Computed values

| crystal | theory | remark | κAF(300 K) [W/mK] | 300 K thermal diffusivity [mm²/s] |
|---|---|---|---|---|
| glassy Hf₀.₅₉Ta₀.₂₂Al₀.₁₉O₂.₀₂ | r2SCAN+rVV10 | a learned potential made the glass; this method failed its lab check; its conductivities tend to be low | 0.814 | 0.325 |
| glassy Hf₀.₇₉Al₀.₁₅La₀.₀₆O₁.₉ | r2SCAN+rVV10 | a learned potential made the glass; this method failed its lab check; its conductivities tend to be low | 0.821 | 0.328 |
| glassy SiZrOx (Si:Zr = 90:10) | r2SCAN+rVV10 | a learned potential made the glass; the cells have voids; this method failed its lab check; its conductivities tend to be low | 0.872 | 0.515 |
| glassy Si₀.₃₄Ti₀.₀₇Te₀.₅₉Ox | r2SCAN+rVV10 | a learned potential made the glass; this method failed its lab check; its conductivities tend to be low | 0.565 | 0.287 |